DFT results

We ran r2SCAN on Ag₃Li (I4/mmm) and found that its modulus of elasticity in shear is 24 GPa and its modulus of elasticity is 65 GPa.
We ran r2SCAN on Al₂HgGeSb₄ (I4̄) and found that its formation enthalpy is -0.07 eV atom⁻¹.
When Sn₃AlSr₂ (R3m) is calculated with r2SCAN, the density is 4.78 g cm⁻³, the formation energy with respect to competing phases is 26 meV atom⁻¹, the E_coh per atom is 3.37 eV atom⁻¹ and the N(E_F) is 0.27 per eV per atom.
We ran G0W0 from r²SCAN on Na4ZnP2 (R-3m) and found that its n-type Fermi surface complexity factor N_v*K* from G0W0 is 1, its m_e* (G0W0, lightest direction) is 0.21 m0, its largest principal electron effective mass (G₀W₀) is 0.24 m0, its assured N_v*K* for electrons from one-shot GW is 1 and its assured electron density-of-states effective mass (G0W0) is 0.22 m0.
When SnGa₂ZnCs₄Te₈ (Cc) is calculated with r2SCAN, the formation enthalpy is -0.86 eV atom⁻¹.
We ran r²SCAN+rVV10 on the (110) surface of chalcopyrite CdGeAs2 (I-42d) and found that its valence band maximum below the vacuum level is 5.25 eV.
When TaZrMnK₅O₅F₆(100) (P4/nmm) is calculated with r²SCAN+U+rVV10, the γ_surf is 0.92 J/m^2.
We ran G0W0 from r²SCAN on AlB2-type ZrB2 (P6/mmm) and found that its inelastic lifetime τ of 2 eV electrons in the G0W0 approximation is 25.0 fs, its electron IMFP at 2 eV (G0W0) is 21.2 nm and its electron IMFP at 5 eV (G0W0) is 2.6 nm.
When W₃Ta (Immm) is calculated with the Boltzmann equation for a metal (on r²SCAN's electron-phonon coupling, with PBEsol's spin-orbit correction), the electron mean free path λ at room temperature (r2SCAN, with any SOC correction) is 25.6 nm, the r2SCAN electron-phonon resistivity at room temperature, SOC-corrected where applicable is 5.02 micro-ohm cm, the ρ(300 K) for 8 nm × 8 nm wire (r2SCAN, SOC-corrected where applicable) is 19.7 micro-ohm cm, the Drude relaxation time at room temperature (r2SCAN, with any spin-orbit correction) is 25.8 fs, the r2SCAN electrical resistivity anisotropy ratio (max/min, including any SOC correction) is 1.10 and the r2SCAN electron-phonon resistivity at room temperature in the lowest-resistivity direction, including any SOC correction is 4.83 micro-ohm cm.
When B20 MnSi is calculated with PBEsol, the formation enthalpy is -0.53 eV atom⁻¹. In the lab, it shows a formation enthalpy of -14.48 kcal/mol, or -0.314 eV/atom (298 K).
When Pr₄Na₅Ge₄O₁₆F (I4̄) is calculated with r²SCAN, at 300 K with vibrations, the vibrationally corrected r²SCAN volume at room temperature is 14.23 Å³ per atom.
When PtFeAgO₄ (P2/m) is calculated with r²SCAN+U, the formation enthalpy is -0.93 eV atom⁻¹.